Calculated properties

Zr6RuPd (I4/mmm)
functional: r2SCAN
number of electrons in occupied 4d states per Zr atom: 3.1
barycentre of the filled part of the Zr 4d band referenced to the Fermi energy: -1.56 eV
number of electrons in occupied 4d states per Ru atom: 7.4
barycentre of the filled part of the Ru 4d band referenced to the Fermi energy: -2.38 eV
number of electrons in occupied 4d states per Pd atom: 9.2
barycentre of the filled part of the Pd 4d band referenced to the Fermi energy: -3.89 eV

Na2SrCaF8 (Imm2)
functional: r2SCAN
first-neighbor distance r(Ca–F): 2.33 Å
first-neighbor distance r(Na–F): 2.38 Å
first-neighbor distance r(Sr–F): 2.45 Å

LiVO2Cl2 (P21)
functional: r2SCAN shifted to the HSE06 gap
RI (long-wavelength limit): 2.15
ε_∞: 4.64
RI at 589 nm: 2.38
long-wavelength refractive-index anisotropy: 0.341
birefringence at a wavelength of 589 nm: 0.642
direct absorption onset at α = 1 μm⁻¹: 2.66 eV

BiMn2O6 (P-31m)
functional: r2SCAN+U
energy above the hull (EAH): 0.0 meV per atom
density ρ: 6.87 g/cc
SOC-corrected formation energy: -1.597 eV atom⁻¹

Rb2K5Au3O2 (I4/mmm)
functional: r2SCAN
V_zz at the Rb nucleus: -8.25 ×10²¹ V/m²
Rb-site field-gradient asymmetry parameter: 0.00
magnitude of the Rb quadrupole coupling constant: 26.6 MHz
highest-frequency Rb NQR line: 13.3 MHz
V_zz at the O nucleus: 0.39 ×10²¹ V/m²
O-site field-gradient asymmetry parameter: 0.00

CaCo(SeO4)2 (R-3)
functional: r2SCAN+U
μ_Co: 2.65 μ_B

ScPdAu6 (C2/m)
functional: r2SCAN
abs. cross section per particle volume (small sphere in water, 400–700 nm): 16 μm²/μm³
abs. cross section per particle volume (small sphere in water, 700–1350 nm): 6.2 μm²/μm³

K3DySi2O7 (P63/mcm)
functional: r2SCAN
first-neighbor distance r(Si–O): 1.62 Å
first-neighbor distance r(Dy–O): 2.24 Å
first-neighbor distance r(K–O): 2.75 Å